Calculated properties

- amorphous ternary oxide containing indium and zinc in a mole ratio of 5 to 1, In atom (bonded to 6 O at 2.12 to 2.34 Å) (the 2nd highest in coupling of 3 such), quenched sample no. 4, free of defects: HSE06 on r²SCAN geometries (remark: such values missed their lab check, which had only other elements; a learned potential made the glass; the sign means little, as η is near 1) C_Q(¹¹⁵In) -136 MHz
- amorphous-phase InGaZnO4, In atom (bonded to 5 O; 3.48 Å from the defect) at interstitial H (charge -1; as a hydroxyl; nearest metals Ga at 2.6 Å, Ga at 2.7 Å, In at 2.9 Å, Ga at 3.0 Å and Ga at 3.4 Å): LAK on r²SCAN geometries (remark: such values missed their lab check, which had only other elements; a learned potential made the glass; metals trap two of the electrons, and in HSE06 such forms are almost never as stable as charge +1; includes a lasting rearrangement of the glass) C_Q(¹¹⁵In) -141 MHz
- amorphous InGaZnO_x (In/Ga/Zn molar ratio 3/2/1), In atom (bonded to 5 O; to 6 O without the defect; 2.88 Å from the defect) at an O vacancy holding one H (charge -1; as H on metal; the missing O was bonded to 2 In and 2 Ga; nearest metals Ga at 1.7 Å, Ga at 1.9 Å, In at 2.9 Å, In at 3.4 Å and In at 3.4 Å): r2SCAN (remark: such values missed their lab check, which had only other elements; a learned potential made the glass; it may ionize in a larger cell; metals trap two of the electrons, and in HSE06 such forms are almost never as stable as charge +1; includes a lasting rearrangement of the glass) C_Q(¹¹⁵In) -228 MHz, ηQ 0.58
- amorphous-phase In2O3, In atom (with a share of the trapped electrons; neighbours O at 2.16, 2.18, 2.19, 2.25 and 2.53 Å; nearest metal In at 2.85 Å; 3.92 Å from the defect) at interstitial H (charge -1; as a hydroxyl; nearest metals In at 2.6 Å, In at 2.7 Å, In at 2.8 Å, In at 3.5 Å and In at 3.6 Å): r2SCAN (remark: such values missed their lab check, which had only other elements; a learned potential made the glass; the structure isn't a minimum in HSE06; it may ionize in a larger cell; metals trap two of the electrons, and in HSE06 such forms are almost never as stable as charge +1; includes a lasting rearrangement of the glass) C_Q(¹¹⁵In) -151 MHz, ηQ 0.82
- amorphous ternary oxide containing indium and gallium in a mole ratio of 2 to 1, In atom (bonded to 5 O at 2.08 to 2.18 Å), quenched sample no. 3, free of defects: HSE06 on r²SCAN geometries (remark: such values missed their lab check, which had only other elements; a learned potential made the glass) C_Q(¹¹⁵In) 237 MHz
- amorphous In-Zn oxide (In:Zn = 2:1), In atom (bonded to 5 O; 3.52 Å from the defect) at an O vacancy (charge +2; the missing O was bonded to 2 In and 2 Zn; nearest metals Zn at 2.1 Å, In at 2.4 Å, Zn at 2.5 Å, In at 2.7 Å and In at 3.2 Å): HSE06 on r²SCAN geometries (remark: such values missed their lab check, which had only other elements; a learned potential made the glass) C_Q(¹¹⁵In) 211 MHz
- amorphous In-Ga-Zn oxide (In:Ga:Zn = 10:1:1), In atom (bonded to 5 O at 2.02 to 2.19 Å), defect-free, quenched sample 6: r2SCAN (remark: such values missed their lab check, which had only other elements; a learned potential made the glass) C_Q(¹¹⁵In) -88 MHz, ηQ 0.70
- amorphous In-Ga-Zn oxide (In:Ga:Zn = 2:3:1), In atom (bonded to 6 O; to 5 O without the defect; 2.93 Å from the defect) at interstitial H (charge -1; as a hydroxyl; nearest metals Ga at 2.4 Å, Ga at 2.5 Å, In at 2.6 Å, Ga at 2.7 Å and In at 2.9 Å): HSE06 on r²SCAN geometries (remark: such values missed their lab check, which had only other elements; a learned potential made the glass; it may ionize in a larger cell; metals trap two of the electrons, and in HSE06 such forms are almost never as stable as charge +1; the sign means little, as η is near 1) C_Q(¹¹⁵In) 178 MHz
- amorphous ternary oxide containing indium and gallium in a mole ratio of 1 to 2, In atom (bonded to 6 O; 3.27 Å from the defect) at interstitial H (charge +1; as a hydroxyl; nearest metals Ga at 2.4 Å, Ga at 2.5 Å, In at 2.6 Å, Ga at 2.9 Å and In at 3.3 Å): HSE06 on r²SCAN geometries (remark: such values missed their lab check, which had only other elements; a learned potential made the glass; includes a lasting rearrangement of the glass) C_Q(¹¹⁵In) 206 MHz
- amorphous InGaZnO_x (In/Ga/Zn molar ratio 5/1/6), In atom (bonded to 6 O; 2.62 Å from the defect) at interstitial H (charge -1; as a hydroxyl; nearest metals Zn at 2.4 Å, Zn at 2.4 Å, In at 2.6 Å, In at 2.7 Å and Ga at 3.1 Å): r2SCAN (remark: such values missed their lab check, which had only other elements; a learned potential made the glass; it may ionize in a larger cell; metals trap two of the electrons, and in HSE06 such forms are almost never as stable as charge +1) C_Q(¹¹⁵In) -215 MHz, ηQ 0.66
- amorphous In-Ga-Zn oxide (In:Ga:Zn = 3:1:1), In atom (bonded to 5 O; 3.86 Å from the defect) at an O vacancy holding two H (charge 0; as two H on metals; the missing O was bonded to 2 In and 1 Ga; nearest metals In at 1.8 Å, Ga at 2.0 Å, In at 2.9 Å, Zn at 3.1 Å and In at 3.3 Å): LAK on r²SCAN geometries (remark: such values missed their lab check, which had only other elements; a learned potential made the glass; includes a lasting rearrangement of the glass) C_Q(¹¹⁵In) 311 MHz
- amorphous InGaZnO_x (In/Ga/Zn molar ratio 4/1/1), In atom (bonded to 5 O; to 6 O without the defect; 2.38 Å from the defect) at an O vacancy (charge 0; the missing O was bonded to 2 In, 1 Ga and 1 Zn; nearest metals Zn at 1.7 Å, Ga at 1.7 Å, In at 2.4 Å, In at 2.4 Å and Ga at 3.3 Å): r2SCAN (remark: such values missed their lab check, which had only other elements; a learned potential made the glass; the sign means little, as η is near 1) C_Q(¹¹⁵In) -143 MHz, ηQ 0.92